First-principles data

Ga4MnS8Zn (#81), evaluated at temperature T = 600 K / r2SCAN / frequency at 50% cumulative lattice thermal conductivity: 47 cm⁻¹ / frequency at 90% cumulative lattice thermal conductivity: 79 cm⁻¹
F3Y (#63), evaluated at temperature T = 300 K / r2SCAN / frequency at 50% cumulative lattice thermal conductivity: 94 cm⁻¹ / frequency at 90% cumulative lattice thermal conductivity: 217 cm⁻¹
BrCrO3Sr2 (#129), evaluated at temperature T = 300 K / r2SCAN+U+rVV10 / frequency at 50% cumulative lattice thermal conductivity: 60 cm⁻¹ / frequency at 90% cumulative lattice thermal conductivity: 268 cm⁻¹
AlCu4 (#198), evaluated at temperature T = 600 K / r2SCAN / frequency at 50% cumulative lattice thermal conductivity: 48 cm⁻¹ / frequency at 90% cumulative lattice thermal conductivity: 120 cm⁻¹
β-BMo (#63), evaluated at temperature T = 600 K / r2SCAN / frequency at 50% cumulative lattice thermal conductivity: 156 cm⁻¹ / frequency at 90% cumulative lattice thermal conductivity: 202 cm⁻¹
CsKS2SeSi (#12), evaluated at temperature T = 300 K / r2SCAN+rVV10 / frequency at 50% cumulative lattice thermal conductivity: 29 cm⁻¹ / frequency at 90% cumulative lattice thermal conductivity: 68 cm⁻¹
Mg4SSe2Te (#115), evaluated at temperature T = 600 K / r2SCAN+rVV10 / frequency at 50% cumulative lattice thermal conductivity: 46 cm⁻¹ / frequency at 90% cumulative lattice thermal conductivity: 112 cm⁻¹
perovskite CrO3Sc, evaluated at temperature T = 600 K / r2SCAN+U / frequency at 50% cumulative lattice thermal conductivity: 100 cm⁻¹ / frequency at 90% cumulative lattice thermal conductivity: 395 cm⁻¹